Calculated properties

When rhombohedral Mg$_3$S$_2$Se (R3m, no. 160) is calculated with LDA, the ΔH$_f$ is -1.42 eV per atom.
We ran vdW-DF3-opt1 on hexagonal AlCW$_2$ (P6$_3$/mmc, no. 194) and found that its ΔH$_f$ is -0.02 eV per atom.
We ran AM05 on tetragonal TiOF$_2$ (titanium oxyfluoride) (P4/mmm, no. 123) and found that its ΔH$_f$ is -3.15 eV per atom.
When monoclinic HfN$_2$Ru$_2$Ti (Pm, no. 6) is calculated with PBEsol, the ΔH$_f$ is -0.71 eV per atom.